Computed values

When LiAg2Ga intermetallic [Fm-3m, No. 225] is calculated with DFT-r2SCAN, the cell volume per atom is 16 Å^3/atom.
We ran DFT-r2SCAN on NaHS (sodium bisulfide) [P2_1/m, No. 11] and found that its cell volume per atom is 17 Å^3/atom.